LiCaBi(100) [Pnma, No. 62], 11.5 Å film / hybrid DFT (HSE06) / calculated direct band gap 0.897 eV
Zr6NiCl15 [Im-3m, No. 229], Te atom occupying a Cl lattice site (TeCl) (site 1 of 2), 1 in 30 / DFT (r2SCAN) / density of states within about 0.4 eV of the Fermi energy 0.296 states/eV per atom